When h-boron nitride (+1.5% isotropic strain within the (0001) plane) is calculated with DFT (r2SCAN), the electron effective mass is 0.54 mₑ. We ran DFT (PBEsol) on Al3Ta3N8 (Pm) (+0.75% isotropic strain within the (001) plane) and found that its electron effective mass is 0.98 mₑ.